Calculated properties

## Al5InAs3Sb3 in P3m1, #156, substitutional lead on the indium site, substitution level 1/4
PBEsol results
remark: doubtful: the moment doesn't fit the electron count, so bands are partly filled on this k-mesh
net spin moment of the cell: 0.556 μB
largest spin moment on one atom: 0.064 μB

## Sn2Ti2ZrSe10, neutral selenium monovacancy (next to 1 Sn and 2 Ti) in a sheet, 30-site supercell
r2SCAN results
electron affinity: 5.2 eV

## Co6IrCu2Ru6 in Cm, #8
HSE06 results
remark: not the ground state; doubtful: it includes the strain energy of another functional's geometry
energy of mixing from Ru2IrCo2 and Ru2CuCo2 in the R3m structure: 6.137 meV/atom

## In2S3, substitutional chlorine on the sulfur site (site 3 of 3) in a sheet, substitution level 1/12
r2SCAN results
lattice constant a: 3.979 Å
lattice constant b: 6.475 Å
height between the outermost atoms: 7.325 Å
mean distance from the doped site to its 3 nearest neighbours: 2.781 Å
change in area per atom: 1.798 %

## NaO2Cl (001) in C2/c, #15, 11.4 Å thick film
HISS results
ionization potential: 6.4 eV

## Co5Si3 in P63/mcm, #193, substitutional iron on the cobalt site (8-fold site), substitution level 1/20
HISS results
remark: doubtful: the cell isn't fully relaxed
density of states within about 0.4 eV of the Fermi level: 0.106 states/eV per atom
spin polarisation near the Fermi level: 85.20 %
net spin moment of the cell: 23 μB
largest spin moment on one atom: 1.650 μB

## NbTa4Ge3 in I4/mcm, #140
SevenNet-l3i5 (machine-learned potential) results
formation energy: -0.4 eV per atom

## TiTaGe in P31m, neutral Ta vacancy, 27-atom cell, from the pure elements
optB88-vdW results
remark: doubtful: it includes the strain energy of another functional's geometry
formation energy: 1.7 eV

## Rh2CoSe6, (100) film, about 9 Å thick (on the ordered crystal's own axes), with Te for the outermost Se
HSEsol+SOC results
work function: 4.8 eV

## ordered Hf0.5Zr0.5Ta2AlC4 in P1, #1
LDA results
density of states within about 0.4 eV of the Fermi level: 0.192 states/eV per atom

## Li2AuSn2 in I41/amd, (001) surface, 9.8 Å film
r2SCAN+SOC results
remark: doubtful: it includes the strain energy of another functional's geometry
surface energy: 1.0 J/m²

## Y4LaSe5 in R-3m, #166
r2SCAN results
density of states within about 0.4 eV of the Fermi level: 0.493 states/eV per atom

## ordered Sn0.5Si0.5O2 in Cmmm, #65, substitutional sulfur on the oxygen site (3-fold site), substitution level 1/16
B3LYP results
remark: doubtful: the cell isn't fully relaxed
calculated widest gap near the Fermi level: 2.897 eV
calculated gap between filled and empty levels: 2.897 eV

## Sn3GeSi9C in Cm
HSE06 results
calculated band gap: 0.0 eV

## ordered Mo0.5W0.5Se3 in Amm2, #38
HSE06 results
calculated band gap: 0.0 eV

## Pt2V5Ti in P-4m2, #115
HSE06 results
calculated band gap: 0.0 eV

## PdCu2SiTe4 in I-42m, #121
r2SCAN results
density of states within about 0.4 eV of the Fermi level: 0.522 states/eV per atom

## Bi2PdRuHf2 in I-42d, #122
r2SCAN results
hole mass (harmonic mean over directions): 0.280 m_e

## Zn2Cd5STe6 in P1, #1, neutral sulfur self-interstitial, 28-atom host supercell, chemical potentials taken from the elemental phases
r2SCAN results
formation energy: 0.9 eV

## W3Ta2C5 in Amm2, #38, neutral carbon monovacancy (site 3 of 3), 30-atom host supercell, chemical potentials taken from the elemental phases
HSE06 results
remark: doubtful: it includes the strain energy of another functional's geometry
formation energy: 1.4 eV

## HgSbTeI (010) in Cm, #8, 4.2 Å thick film
PET-OMat-S (machine-learned potential) results
surface energy: 0.1 J/m²

## YLaO2Te in I4mm, #107
PBEsol results
volume: 20 Å³ per atom

## Nb2In in I4/mmm, neutral In-on-Nb antisite, 27-atom cell
HSE06 results
density of states within about 0.4 eV of the Fermi level: 0.530 states/eV per atom

## Heusler InNi2U (110), 9.0 Å thick film
PBEsol results
calculated band gap: 0.0 eV
measured: bulk InNi2U (MnCu2Al type, Fm-3m): band gap = 0 eV (a metal, no gap)

## FeHf4Si (101) in P4/mcc, #124, 8.2 Å thick film
mBEEF results
work function: 3.9 eV

## 4H-SiC, substitutional tin on the carbon site (site 2 of 2), substitution level 1/36
r2SCAN results
lattice constant a: 3.110 Å
lattice constant c: 10.19 Å
mean distance from the doped site to its 4 nearest neighbours: 2.282 Å
change in volume per atom: 3.268 %

## ordered Cd0.2Hg0.8Se0.6Te0.4 (100) in Imm2, #44, 8.9 Å thick film
LDA results
ionization potential: 5.4 eV

## Cu2Al2S3Te in C2, Sb substituting for Te, 1 in 4
r2SCAN+D3(BJ) results
net spin moment of the cell: 1 μB
largest spin moment on one atom: 0.199 μB

## HfLi2K2Se4 (010) in C2/m, #12, 8.0 Å thick film
HSE06 results
surface energy: 0.4 J/m²

## OsCeSi3 (100) in I4mm, #107, 12.5 Å thick film
r2SCAN+rVV10 results
density of states within about 0.2 eV of the Fermi level: 0.842 states/eV per atom

## FeCo5 in P4/mmm, (110) surface, 6.9 Å film
r2SCAN results
work function: 4.4 eV

## CaPt2In7 in I4/mmm, neutral In vacancy (12-fold site), 30-atom cell
r2SCAN results
mean outward shift of the defect site's first shell of neighbours: -0.034 Å
largest shift of a host atom: 0.067 Å